Computed values

With PBE, we obtain for FeMnB₈ (P2/m, #10) a volume of 7.2 Å³ per atom.
With LDA, we obtain for RuZrO₄ (Cmmm, #65) a largest spin moment on one atom of 0.977 μB.